crystal, symmetry, system, method, remark, "uniaxial stress, positive in tension [GPa]"
RbAu4In2, No. 140, +1.6% axial strain in the [001] direction, DFT (PBEsol), -, 0.863
Ge5Sn3, P3m1, "-3.6% uniaxial strain along [0001], other dimensions held", DFT (PBE), -, -4.291
antiperovskite Ti3AlN, -, +1% axial strain in the [110] direction, DFT-LDA, -, 1.100
CoAl3, Pm-3m, "+3% uniaxial strain along [111], other dimensions held", DFT (PBEsol), doubtful, 5.764